Q: What does DFT-PBEsol give for MgV2O4 (Imma, No. 74) (remark: doubtful: it includes the strain energy of another functional's geometry)?
A: The formation energy is -2.4 eV/atom.

Task: estimate the DFT (r2SCAN) result for LuPb2AsS6 (P4/mmm).
Answer: formation energy -0.5 eV/atom